{"formula": "ordered Cs0.5Na0.5PbBr3", "sg": "No. 123", "xc": "DFT (PBEsol)", "ΔH_f [eV per atom]": -1.24}
{"formula": "Pt2NiCd", "sg": "No. 12", "xc": "DFT (PBE)", "remark": "doubtful: it includes the strain energy of another functional's geometry", "ΔH_f [eV per atom]": -0.08}